Simulation summary

According to r2SCAN meta-GGA, CrAg$_{2}$ (space group Cmcm) (remark: not the ground state) has a formation energy per atom of 0.25 eV atom⁻¹.

At the GGA-PBEsol level, Co$_{7}$Cu (space group Fm-3m) (on the lattice of Pd7Cu) shows a mean nearest-neighbor separation of 2.718 angstrom and a Co-site bond length averaged over the 12 nearest neighbours of 2.718 angstrom.

According to CAM-B3LYP, AgZnCdTlS4 (space group C2) has a computed bandgap of 4.02 eV.

According to r2SCAN meta-GGA, ordered HgBeSe$_{0.5}$Te$_{1.5}$ (space group P3m1) (+0.8% biaxial strain in the (10-10) plane) has a c-axis length of 14.34 angstrom, a crystal density of 6.611 g/cm³, a mean nearest-neighbor separation of 2.534 angstrom, a distance from beryllium to the closest atom in its first coordination shell of 2.439 angstrom, a distance from beryllium to the furthest atom in its first coordination sphere of 2.566 angstrom and an out-of-plane strain ε$_{⊥}$ for the (10-10) orientation of -0.758 %.